Computed values

Q: What does r2SCAN+rVV10 give for hydroxylated MgO(111), with 13.1 bridging OH per nm², after adsorbing 6.6 HCl per nm² (0.92 nm² cell) (remark: a rebuilt layer, which a real surface needn't reach; from a provisional projection)?
A: The mean ICOHP of the intact back bonds to Mg before the modification (lifted surface O bonded to 1 H of the added atoms) is -1.52 eV and the mean ICOHP of the intact back bonds to Mg after the modification (lifted surface O bonded to 1 H of the added atoms) is -1.48 eV.